Calculations on AuCuHgSiS4 (I-4) with r2SCAN+SOC yield a volume of 20 Å³/atom.
Calculations on Y₃O₄Br (P4/mmm, No. 123) with MACE-MPA-0 (machine-learned potential) yield a volume of 18 Å³/atom.
Calculations on Pt₃In₄ (R3̄m, No. 166) with PBEsol yield a volume of 19 Å³/atom.
With r2SCAN, we obtain for KRb3AuICl2 (Pm) a volume of 40 Å³/atom.
With PBEsol, we obtain for Mg₂CuInSe₄ (I4̄2m, No. 121) a volume of 25 Å³/atom.
Calculations on ordered Cd₀.₅Zn₀.₅Te (R3m, No. 160) with Stillinger-Weber (force field) yield a volume of 31 Å³/atom.
Calculations on CsNa₄CuO₂Se (P4/mmm, No. 123) with HSE12 yield a volume of 23 Å³/atom.
With optPBE-vdW, we obtain for V₆PtAl (Pm3̄, No. 200) a volume of 14 Å³/atom.